Simulation summary

formula; space group; case; method; result
AgCuCdSiSe4; I-4, No. 82; In_Cd; r²SCAN with HSE06 band edges; "number of unpaired electrons (q = +1) 0.00; number of unpaired electrons (q = 0) 1"
MgP2(101) surface; P43212, No. 96; terminated by Mg (out of MgP), with P (out of MgP) and P beneath; r2SCAN meta-GGA; surface energy per unit area 0.82 J m⁻²
Sr0.25Ca0.75WO4; I41/a, No. 88; random-alloy phase; r2SCAN meta-GGA; "mixing enthalpy ΔH_mix 4.8 meV atom⁻¹; symmetric Margules parameter W 0.152 eV per shared site; ρ_calc 6.19 g cm⁻³; departure of the cell volume from Vegard's law (positive if larger) 0.1 %"
Co3In2S2; R-3m; (0001) surface, ending in half a plane of In over S; r2SCAN meta-GGA; scalar surface stress ½ Tr f (positive if tensile) 0.7 N/m